DFT results

* Cu2PtMn3Sb3 (#156): PBEsol ΔE_f 0.00 eV per atom